Formula & Space group & Theory & D$_{calc}$ [g/cc] & Formation energy with respect to competing phases [meV/atom] & Cohesion energy [eV atom⁻¹] \\
\hline
CaMg2TeO6 & R3 & DFT (r2SCAN) & 4.55 & 41 & 4.88 \\